First-principles data

With DFT (r2SCAN), we obtain for interstitial F in Zr8C4O (P-4m2) a binding energy for single-F insertion of 4.41 eV, a lattice volume expansion due to a single fluorine interstitial of 2.1 Å3 and a change in total magnetic moment of the cell on adding one F atom of 0.00 μB. With DFT (r2SCAN), we obtain for interstitial F in GdInO3 (P63cm) (remark: may include the filling of a band) a binding energy for single-F insertion of 0.90 eV. Calculations on interstitial F in TiV3C (Pnma) with DFT (r2SCAN) (remark: with a doubt in its output) yield a binding energy for single-F insertion of 3.50 eV. With DFT (r2SCAN), we obtain for interstitial F in Nb5Ge (Cmmm) (remark: in a cell of 12 atoms) a binding energy for single-F insertion of 1.88 eV and a lattice volume expansion due to a single fluorine interstitial of 10.1 Å3.